Computed values

- balanced reaction MoO2I2(g) + 3 CH3CH2OH(g) ⟶ Mo(s) + 2 HI(g) + 2 H2O(g) + 3 CH3CHO(g): CCSD(T) with measured sublimation enthalpies enthalpy change of the reaction at 298 K 1.70 eV
- overall reaction RuCl4(g) + 4 Al(CH3)3(g) → Ru(s) + 4 Al(CH3)2Cl(g) + 4 CH3(g): CCSD(T) with measured sublimation enthalpies enthalpy change of the reaction at 298 K -1.05 eV
- the reaction Ir(EtCp)(cod)(g) + 81/4 O2(g) → Ir(s) + 15 CO2(g) + 21/2 H2O(g), cod: 1,5-cyclooctadiene: ωB97M(2) with measured sublimation enthalpies (remark: the same calculation in ωB97M-V missed its lab check) enthalpy change of the reaction at 298 K -86.63 eV
- reaction Rh(cod)Cp(g) + 13 NH3(g) → Rh(s) + 13 HCN(g) + 43/2 H2(g), cod: 1,5-cyclooctadiene: ωB97M-V with measured sublimation enthalpies (remark: this method missed its lab check) enthalpy change of the reaction at 298 K 23.16 eV